GaMgAgSe3 [Cm], V_Ag defect, defect formation energy minimized over growth conditions | r2SCAN+rVV10 with HSE06 band edges (remark: further charges may be stable) | formation energy at the VBM for charge state +1: 1.23 eV | formation energy at the VBM for charge state 0: 0.63 eV | formation energy at the VBM for charge state -1: 0.84 eV